Simulation summary

| compound | space group | system | method | remark | result |
|---|---|---|---|---|---|
| chalcopyrite CuInS$_{2}$ | I$\bar{4}$2d, no. 122 | Sn$_{\mathrm{In}}$ | r²SCAN with HSE06 band edges | - | E(+1/0) - E$_{VBM}$ 1.14 eV; donor ionization energy (+1/0) 0.05 eV |
| N$_{12}$P$_{6}$SZn$_{4}$ | I$\bar{4}$3m, no. 217 | S$_{\mathrm{N}}$ | HSE06 | - | E(+1/-1) - E$_{VBM}$ 4.16 eV; E$_{CBM}$ - E(+1/-1) 1.67 eV |
| Al$_{4}$InSb$_{5}$ | Imm2, no. 44 | Co$_{\mathrm{In}}$ | HSE06 | further charges may be stable | E(-1/-2) - E$_{VBM}$ 1.54 eV; E$_{CBM}$ - E(-1/-2) 0.07 eV |
| 4H-SiC | P63mc | B on Si's site next to O on C's site | r2SCAN | - | E(+1/0) - E$_{VBM}$ 2.40 eV |
| MgO | - | F$_{\mathrm{O}}$ | PBE0 | at or just beyond a band edge in HSE06 | E(+1/-1) - E$_{VBM}$ 7.25 eV; E$_{CBM}$ - E(+1/-1) 0.03 eV |
| kesterite BeCu$_{2}$Se$_{4}$Sn | - | vanadium substituting for Sn | r²SCAN with HSE06 band edges | - | E(+1/0) - E$_{VBM}$ 0.16 eV; donor ionization energy (+1/0) 1.04 eV; acceptor ionization energy (0/-1) 0.69 eV; E$_{CBM}$ - E(0/-1) 0.51 eV |
| BiTeO4 | C2 | F on O's site, site 4c at 0.1 0.3 0.36 | r²SCAN with HSE06 band edges | - | E(+1/-1) - E$_{VBM}$ 2.45 eV; E$_{CBM}$ - E(+1/-1) 1.29 eV |
| As$_{2}$CaGa$_{2}$ | P6$_{3}$/mmc, no. 194 | H$_{\mathrm{i}}$ | HSE06 | - | acceptor ionization energy (0/-1) 0.00 eV; E$_{CBM}$ - E(0/-1) 0.48 eV |
| BGa$_{7}$N$_{8}$ | Cm, no. 8 | Ga$_{\mathrm{N}}$, Wyckoff site 4b, x = 0.08, y = 0.28, z = 0.53 | HSE06 | further charges may be stable | E(+1/0) - E$_{VBM}$ 2.30 eV; donor ionization energy (+1/0) 1.12 eV; acceptor ionization energy (0/-1) 2.96 eV; E$_{CBM}$ - E(0/-1) 0.47 eV |
| LuNbO4 | P2/c | Lu vacancy | HSE06 | - | E(-1/-3) - E$_{VBM}$ 1.49 eV; E$_{CBM}$ - E(-1/-3) 3.48 eV |
| AgBiCa$_{2}$S$_{4}$ | Fmm2, no. 42 | Bi$_{\mathrm{Ca}}$ | HSE06 | - | E(+1/0) - E$_{VBM}$ 1.31 eV; donor ionization energy (+1/0) 0.00 eV |
| wurtz-stannite Ag$_{2}$CdGeS$_{4}$ | - | V$_{\mathrm{S}}$, Wyckoff site 4b, x = 0.23, y = 0.83, z = 0.88 | r²SCAN with HSE06 band edges | further charges may be stable | E(+2/0) - E$_{VBM}$ 0.55 eV; E$_{CBM}$ - E(+2/0) 1.21 eV |
| Cd$_{8}$SeTe$_{7}$ | F$\bar{4}$3m, no. 216 | Te$_{\mathrm{Cd}}$, reduced coordinates (0.62, 0.62, 0.62), position 16e | r²SCAN+rVV10 with HSE06 band edges | further charges may be stable | E(+2/+1) - E$_{VBM}$ 0.08 eV; E$_{CBM}$ - E(+2/+1) 1.32 eV; E(+1/0) - E$_{VBM}$ 0.28 eV; donor ionization energy (+1/0) 1.12 eV |
| rutile O$_{2}$Sn | P4$_{2}$/mnm, no. 136 | C$_{\mathrm{O}}$ | r2SCAN | C_O(+4) may not be converged; the host may rearrange around C_O(+4) | E(+4/+2) - E$_{VBM}$ 0.50 eV |
| diamond (C) | - | Al$_{\mathrm{C}}$-C$_{\mathrm{i}}$ complex | r2SCAN | - | acceptor ionization energy (0/-1) 1.88 eV; E(-1/-2) - E$_{VBM}$ 3.47 eV |
| Ba$_{2}$BiMgSb | Cmc2$_{1}$, no. 36 | C$_{\mathrm{Sb}}$ | r²SCAN+rVV10 with HSE06 band edges | - | E(+1/0) - E$_{VBM}$ 0.18 eV; donor ionization energy (+1/0) 1.01 eV; acceptor ionization energy (0/-1) 0.68 eV; E$_{CBM}$ - E(0/-1) 0.51 eV |
| O$_{5}$V$_{2}$ | Pnma, no. 62 | O$_{\mathrm{i}}$ | DD-RSH-CAM | - | E(+4/+2) - E$_{VBM}$ 0.68 eV; E$_{CBM}$ - E(+4/+2) 4.25 eV; E(+2/+1) - E$_{VBM}$ 3.00 eV; E$_{CBM}$ - E(+2/+1) 1.92 eV; E(+1/0) - E$_{VBM}$ 3.60 eV; donor ionization energy (+1/0) 1.33 eV |
| CdMg$_{2}$Te$_{3}$ | Cc, no. 9 | V$_{\mathrm{Mg}}$, 4a position with (x, y, z) = (0, 0.08, 0) | r²SCAN+rVV10 with HSE06 band edges | further charges may be stable | E(-1/-2) - E$_{VBM}$ 1.34 eV; E$_{CBM}$ - E(-1/-2) 1.37 eV |
| alpha-Al2O3 | R-3c | Ca on Al's site next to interstitial Cu | r2SCAN | the host may rearrange around Ca_Al–Cu_i(-2) | E(0/-2) - E$_{VBM}$ 6.53 eV |
| orthorhombic O$_{3}$SnSr | Pnma, no. 62 | Li$_{\mathrm{Sr}}$ | r²SCAN with HSE06 band edges | - | acceptor ionization energy (0/-1) 0.75 eV; E$_{CBM}$ - E(0/-1) 2.78 eV |
| O$_{8}$Sn$_{3}$Ti | Immm, no. 71 | Al$_{\mathrm{Sn}}$, Wyckoff site 2b, x = 0, y = 0.5, z = 0.5 | r²SCAN with HSE06 band edges | - | acceptor ionization energy (0/-1) 0.75 eV; E$_{CBM}$ - E(0/-1) 3.01 eV |
| AsMg$_{2}$N$_{3}$ | Cmc2$_{1}$, no. 36 | N$_{\mathrm{i}}$ | HSE06 | further charges may be stable | E(+3/+2) - E$_{VBM}$ 0.23 eV; E$_{CBM}$ - E(+3/+2) 3.87 eV; E(+2/+1) - E$_{VBM}$ 0.60 eV; E$_{CBM}$ - E(+2/+1) 3.50 eV; E(+1/0) - E$_{VBM}$ 1.05 eV; donor ionization energy (+1/0) 3.05 eV |
| Ge$_{2}$S$_{4}$Si | P2$_{1}$/c, no. 14 | F$_{\mathrm{S}}$, reduced coordinates (0.25, 0.54, 0.41), position 4e | r²SCAN+rVV10 with HSE06 band edges | further charges may be stable | E(+1/-1) - E$_{VBM}$ 2.00 eV; E$_{CBM}$ - E(+1/-1) 1.04 eV |
| baddeleyite (O$_{2}$Zr) | - | Ge$_{\mathrm{Zr}}$-Ti$_{\mathrm{Zr}}$ complex | PBE0 | - | E(+1/0) - E$_{VBM}$ 1.10 eV; E(0/-2) - E$_{VBM}$ 4.10 eV; E(-2/-3) - E$_{VBM}$ 4.45 eV |
| InSbSe | Cm, no. 8 | Br$_{\mathrm{Se}}$, 2a position with (x, y, z) = (0.89, 0, 0.22) | r²SCAN+rVV10 with HSE06 band edges | - | E(+1/-1) - E$_{VBM}$ 1.29 eV; E$_{CBM}$ - E(+1/-1) 0.22 eV |
| orthorhombic GeS$_{2}$ | - | Sb$_{\mathrm{Ge}}$, Wyckoff site 16b, x = 0.12, y = 0.11, z = 0.27 | HSE06 | - | E(+1/0) - E$_{VBM}$ 1.82 eV; donor ionization energy (+1/0) 1.70 eV; acceptor ionization energy (0/-1) 2.15 eV; E$_{CBM}$ - E(0/-1) 1.37 eV |
| S$_{3}$Sb$_{4}$Se$_{3}$ | P2$_{1}$/m, no. 11 | V$_{\mathrm{S}}$, reduced coordinates (0.06, 0.25, 0.88), position 2e | HSE06 | further charges may be stable | E(+2/-2) - E$_{VBM}$ 1.19 eV; E$_{CBM}$ - E(+2/-2) 0.38 eV |
| ZrSiO4 | I41/amd | N on O's site next to P on Si's site | PBE0 | the host may rearrange around N_O–P_Si(+3) | E(+3/+2) - E$_{VBM}$ 0.97 eV |
| O$_{7}$PbTi$_{3}$ | P2$_{1}$/m, no. 11 | Mn$_{\mathrm{Ti}}$, reduced coordinates (0.55, 0.25, 0.9), position 2e | HSE06 | - | acceptor ionization energy (0/-1) 1.30 eV; E$_{CBM}$ - E(0/-1) 2.01 eV; E(-1/-2) - E$_{VBM}$ 2.41 eV; E$_{CBM}$ - E(-1/-2) 0.90 eV |
| GaInO$_{3}$ II | - | O$_{\mathrm{i}}$ | r²SCAN with HSE06 band edges | - | E(+2/+1) - E$_{VBM}$ 0.45 eV; E$_{CBM}$ - E(+2/+1) 2.83 eV; E(+1/0) - E$_{VBM}$ 1.13 eV; donor ionization energy (+1/0) 2.14 eV; E(0/-2) - E$_{VBM}$ 2.65 eV; E$_{CBM}$ - E(0/-2) 0.63 eV |
| Ca4Al6O13 | I-43m | Si on Al's site | HSE06 | - | E(+1/0) - E$_{VBM}$ 5.40 eV; donor ionization energy (+1/0) 0.16 eV |
| monoclinic HfO2 | P21/c | Mg on Hf's site | HSE06 | the host may rearrange around Mg_Hf(+2); the host may rearrange around Mg_Hf(+1) | E(+2/+1) - E$_{VBM}$ 0.16 eV; E$_{CBM}$ - E(+2/+1) 5.53 eV |